Computed values

When the reaction O-VO(OiPr)2* + H → O-VO(OiPr)(OCMe2)* + H2 (hydrogen abstraction by a radical; following O-H* + VO(OiPr)3 → O-VO(OiPr)2* + iPrOH; the grafted V is bonded to one O of the surface) on α-cristobalite SiO₂(101) with single silanols (one OH per surface Si) at 4.9 per nm² (1.63 nm² cell) is calculated with r2SCAN+rVV10 (remark: not checked against measurements), the activation barrier relative to the adsorbed state is 0.01 eV, the E_TS − E(separated reactants) is -0.04 eV, the reverse reaction barrier relative to the adsorbed product state is 1.21 eV and the overall reaction barrier, maximum energy rise from any state to a subsequent state, including product desorption is 0.06 eV.